Simulation summary

At the HSE06 level, the H–Cl complex (H_i–Cl_O) in alpha-aluminum(III) oxide (charge +1, spin 1/2, about C1 symmetry, nucleus: Al with 5 O at 1.78 to 2.04 Å, 1 H at 1.83 Å and 1 Cl at 2.26 Å, 1.83 Å from the atom with the most spin) (remark: this charge is never the stable one; the isotropic part lacks core polarization) shows a ²⁷Al isotropic hyperfine coupling constant of -25.4 MHz and a b(²⁷Al) = (A_∥ − A_iso)/2 of 5.63 MHz.